Within SevenNet-l3i5 (machine-learned potential), YLu2AlN4 (R3m) is found to have an arithmetic mean of the Voigt and Reuss shear moduli of 90.85 GPa, a polycrystalline Young's modulus (Hill) of 233.0 GPa, a stiffness matrix element C11 of 298.4 GPa, a stiffness matrix element C12 of 138.9 GPa, a stiffness matrix element C13 of 96.80 GPa and a stiffness matrix element C33 of 345.9 GPa.
Within MACE-MPA-0 (machine-learned potential), MgSiO3 (Cm) is found to have an arithmetic mean of the Voigt and Reuss shear moduli of 33.69 GPa, a polycrystalline Young's modulus (Hill) of 88.76 GPa, a Poisson's ratio (Voigt–Reuss–Hill average) of 0.317, an isotropic aggregate VP of 6.419 km/s, a transverse elastic wave velocity in the polycrystal of 3.321 km/s and a Debye temperature from elastic wave velocities of 499.0 K. As measured, MgSiO3 (bridgmanite, Pnma) has a transverse speed of sound of 6.69 km/s. As measured, MgSiO3 (enstatite, Pbca) has a Debye temperature of 734 K (298 K, from elastic constants). As measured, MgSiO3 (orthorhombic) has a Poisson's ratio of 0.216 (single crystal, 298 K, Hill average from single-crystal elastic constants, Brillouin scattering). As measured, MgSiO3 (perovskite) has a shear modulus of 177 GPa (single crystal, aggregate average, Brillouin spectroscopy). As measured, MgSiO3 (perovskite, Pnma) has a longitudinal speed of sound of 10.93 km/s (isotropic aggregate value). As measured, MgSiO3 (phase not stated) has a Young's modulus of 90 GPa (ceramic).
Within MACE-MPA-0 (machine-learned potential), ordered Ge0.1Sn0.9 (R3m) is found to have an arithmetic mean of the Voigt and Reuss shear moduli of 10.82 GPa, a polycrystalline Young's modulus (Hill) of 29.57 GPa, a stiffness matrix element C11 of 52.39 GPa, a stiffness matrix element C12 of 30.09 GPa, a stiffness matrix element C13 of 27.63 GPa and a stiffness matrix element C33 of 54.53 GPa.
Sc2Se2Te (R3m) was studied in PBE+D3(BJ), where its arithmetic mean of the Voigt and Reuss shear moduli equals 24.79 GPa, its polycrystalline Young's modulus (Hill) equals 61.04 GPa, its stiffness matrix element C11 equals 95.20 GPa, its stiffness matrix element C12 equals 22.23 GPa and its stiffness matrix element C13 equals 15.41 GPa.